Computed values

According to HSE, C6H6BiCl4N3 in P-1 has a theoretical band gap E_g of 3.88 eV.
According to r²SCAN, NiPt2 in P-3m1, no. 164 has a Ni 3d partial density of states at the Fermi level per eV per Ni atom of 0.27 and a Pt 5d partial density of states at the Fermi level per eV per Pt atom of 0.49.
At the r²SCAN level, Ag2HgF8 in P4/mcc shows a minimum Ag–F interatomic distance of 1.93 Å and a minimum Hg–F interatomic distance of 2.37 Å.
At the r²SCAN level, Hf2IrGa in P21/m shows an unscreened Drude plasma frequency ħω_p of 2.46 eV, a lowest bare plasma energy over all polarisations of 1.92 eV, a lowest plasmon frequency of 15.81 eV, a solar absorptance at zero transmittance of 47 %, a fraction of daylight transmitted by a 10-nm-thick film of 24 % and a spectral width of the hyperbolic regime of 0.00 eV.